First-principles data

Sc-doped wurtzite GaN with Sc on 33.3% of cation sites, confined to alternate (0001) planes, no applied stress or strain, modeled with a Ga32Sc16N48 cell; r²SCAN (remark: the same calculation in HSE06 missed its lab check); computed bandgap energy (counting any defect levels): 2.71 eV
dried amorphous SiO2 surface exposing strained Si sites (free OH density 1.4 nm⁻²), reaction RuO4 → RuO3* + O* (opening one of the surface's Si-O bonds), cell footprint 1.45 nm²; optB88-vdW//r²SCAN+rVV10 (remark: not checked against measurements; one patch of a glass that a learned potential made; the slab has a lower form); energy change from isolated reactants to adsorbed products, surface annealed: -0.45 eV
Ge (space group Fd-3m), Hf solute atom at an Ge lattice site, coherent TB on (111),, q = 0; r²SCAN (VASP) (remark: not checked against measurements); E_seg at the site nearest the fault plane, negative for binding: -0.136 eV; change in fault energy per 1% of sites, estimated for a dilute random solid solution: -4.3 mJ/m²
Ga-doped polar orthorhombic ZrO2 (Pca2₁) with Ga on 6.25% of cation sites and charge-compensating vacancies on 1.56% of O sites, unstressed, a single quasi-random Zr30Ga2O63 supercell, uniform P reversal in which polar and spacer layers trade places; HSE06 on r²SCAN+rVV10 geometries; computed bandgap energy (at the transition state): 5.16 eV
N on O's site in amorphous In-Ga oxide (In:Ga = 2:1), at an O site originally bonded to Ga at 1.85 Å, In at 2.17 Å, In at 2.18 Å, Ga at 2.23 Å; HSE06 (relaxed in HSE06) (remark: a learned potential made the glass; not checked against measurements, and a related check on crystals missed; one site in one model); O vacancy filling energy relative to ½N2 (q = 0 empty, q = -1 filled, EF at the CBM, negative if exothermic): 0.20 eV; O vacancy filling energy relative to ½N2 (q = +2 empty, q = -1 filled, EF at the CBM, negative if exothermic): 0.81 eV
adsorbed OH on silicon-terminated MoSi2(10-11) (hexagonal polymorph); r²SCAN+rVV10//rev-vdW-DF2 (remark: the same calculation in rev-vdW-DF2 missed its lab check); E_f (vs. H2O(g), H2(g)): -1.33 eV
the reaction SiH3OC(CH3)(CHC(CH3)(O))* → SiH2OC(CH3)(CHC(CH3)(O))* + H* on Mo(321); optB88-vdW//rev-vdW-DF2 (remark: the same calculation in rev-vdW-DF2 missed its lab check; it probably has a faster way to split); transition-state energy relative to the gas-phase reactant: -3.77 eV
the 180° domain wall on (21-30) in wurtzite CuI, an IDB* with a kink every 2½ cells, whose step moves those kinks; r²SCAN (remark: not checked against measurements); areal energy density of the domain wall: 29.8 mJ/m²; DW migration barrier (whole wall, one step): 45.0 mJ/m²; difference in polarization between the domains on either side of the wall: 52.3 μC cm⁻²
gaseous YCl3(PH3), name: trichloro(phosphine)yttrium; ωB97M-V//ωB97X-D3(BJ); cation relaxation energy (E_relaxed − E_neutral geometry): -1.34 eV; E(anion, optimized) − E(anion, neutral geometry): -0.69 eV
cluster of 2 Cu atoms on freestanding single-layer MoS2 with one S vacancy per 16 top-layer S sites, unreacted with the surface; PBEsol (remark: the same calculation in r2SCAN+rVV10 missed its lab check; only one of the forms has an atom in the vacancy; a much lower form may have been missed); energy of the heaped or upright form less the flat-lying form: 1.59 eV
gas-phase protolysis Co(tmeda)Cl2 + CH3OH → Co(tmeda)(CH3O)Cl + HCl, tmeda: tetramethylethylenediamine; ωB97M-V//ωB97X-D3(BJ) (remark: this method missed its lab check on transition metals' reaction enthalpies); reaction enthalpy ΔHr (298 K): 94.9 kJ mol⁻¹; reaction Gibbs energy ΔrG at 100 °C and 1 bar: 99.0 kJ mol⁻¹; reaction Gibbs energy ΔrG at 200 °C and 1 bar: 100.4 kJ mol⁻¹; reaction Gibbs energy ΔrG at 300 °C and 1 bar: 101.9 kJ mol⁻¹; reaction Gibbs energy ΔrG at 400 °C and 1 bar: 103.3 kJ mol⁻¹
elementary step *Al(N(CH3)2) + *H → *Al + *HN(CH3)2 on the Al/Rh termination of RhAl(110); optB88-vdW//rev-vdW-DF2 (remark: this method puts whole depositions too far uphill); reaction energy with each species adsorbed separately: 0.69 eV
amorphous In-Ga-Zn oxide (In:Ga:Zn = 1:1:4), O atom (bonded to 4 Zn; 3.32 Å from the defect) at interstitial H (charge -1; as a hydroxyl; nearest metals Zn at 2.5 Å, Zn at 2.5 Å, Zn at 2.5 Å, Zn at 2.6 Å and Zn at 3.1 Å); HSE06 on r²SCAN geometries (remark: such values missed their lab check; a learned potential made the glass; metals trap two of the electrons, and in HSE06 such forms are almost never as stable as charge +1; the sign means little, as η is near 1); electric quadrupole coupling constant C_Q of the O-17 nucleus: -1.63 MHz
Pt3La7 (space group P6_3mc), DFT-r2SCAN optimised crystal structure; HSE06 + Boltzmann transport with a constant mean free path (remark: not checked against measurements); three-axis-averaged transverse orbital Δρ/ρ(0) at Bℓ = 100 T nm (ℓ the mean free path): 5.1 %; three-axis-averaged transverse orbital Δρ/ρ(0) at Bℓ = 1000 T nm (ℓ the mean free path): 120 %; orbital Δρ∥/ρ0 averaged over three axes at Bℓ = 100 T·nm: 2.4 %; orbital Δρ∥/ρ0 averaged over three axes at Bℓ = 1000 T·nm: 37 %
adsorbed AlH(CH3)2I + adsorbed Cu → adsorbed AlH(CH3)I + adsorbed Cu(CH3) on Al-terminated θ-CuAl2(001); harmonic transition-state theory on rev-vdW-DF2 (remark: this method missed its lab check on barriers; the saddle is only one stage's, and another may be higher; DFT didn't follow the whole path); common logarithm of the rate constant of the back reaction in s⁻¹ per site, at 300 °C and unit coverages: 6.1
aqueous [Ru(C2H8N2)(OH)(H2O)3]²⁺, octahedral, doublet, ligand bound by 2 amine N; ligand, in any protonation state: ethylenediamine; ωB97M-V/SMD//B3LYP-D4 with no outer waters; Ru-N(amine) bond order (Wiberg): 0.48; WBI of the Ru–O(hydroxide) bond: 0.76; min. Ru–O(aqua) Wiberg bond order (WBO): 0.26; highest Wiberg bond index (WBI) between Ru and a coordinated water molecule: 0.28
ZrN (space group Fm-3m), W solute, element-rich limits at μi = μi(pure element) or where a vacancy formation energy reaches zero, other compounds neglected; RPBE on r²SCAN geometries (remark: not checked against measurements); equilibrium interstitial diffusion activation energy Q in the Zr-rich limit, measured from its lowest-energy site: 8.46 eV; equilibrium interstitial diffusion activation energy Q in the N-rich limit, measured from its lowest-energy site: 10.43 eV
monoclinic (P21/c) HfO2 with Sr on 6.25% of the cation sites and compensating vacancies on 3.12% of the O sites, with the dopants filling adjacent cation planes in turn, normal to the polar phase's b axis, stress-free, Hf30Sr2O62 cell; PBEsol (remark: not checked against measurements); average high-frequency dielectric constant ε∞: 4.82
calcium- and silicon-codoped wurtzite Al0.75Sc0.25N, with 4.17% and 4.17% of cation sites occupied, respectively, zero stress, one Al32Sc12Si2Ca2N48 special quasirandom structure (SQS); r²SCAN+rVV10; longitudinal sound velocity v33^D: 9.27 km/s
the gas-phase dissociative electron attachment e⁻ + SiHCl2I → SiHCl2 + I⁻; r²SCAN-D4//ωB97X-D3(BJ) (remark: not checked against measurements); thermochemical threshold at 0 K: 0.03 eV
gaseous Te(NCO)2, name: bis(isocyanato)tellurium; ωB97X-D3(BJ); zero-point vibrational energy: 0.718 eV; ω_min (harmonic): 23 1/cm; highest harmonic frequency ω_max: 2329 1/cm
gas-phase reaction WF6(OMe2) → WF6 + Me2O; CCSD(T)//PBE0-D3(BJ) (remark: a ligand is only loosely held); BDE at 298 K: 10.2 kJ mol⁻¹
surface decomposition of HCN* to CN* + H* on the Si termination of tetragonal-phase WSi2(112); harmonic transition-state theory on rev-vdW-DF2 (remark: this method missed its lab check on barriers); common logarithm of the rate constant of the back reaction in s⁻¹ per site, at 300 °C and unit coverages: 1.3; log10 of the probability of reaction per surface impingement from the gas at 300 °C: -0.7
gaseous SrCp, name: (cyclopentadienyl)strontium; binary-encounter-Bethe (BEB) theory on Hartree-Fock orbitals with an ωB97M-V threshold (remark: not checked against measurements); total electron impact ionisation cross-section at 8 eV: 3.18 Å²; total electron impact ionisation cross-section at 10 eV: 4.99 Å²; total electron impact ionisation cross-section at 12 eV: 6.51 Å²; total electron impact ionisation cross-section at 15 eV: 8.25 Å²; total electron impact ionisation cross-section at 20 eV: 11.0 Å²; total electron impact ionisation cross-section at 30 eV: 14.4 Å²